{"compound": "LiNiSiY", "space_group": "F-43m, #216", "method": "hybrid DFT (HSE06)", "V/N [Å3/atom]": 14.9}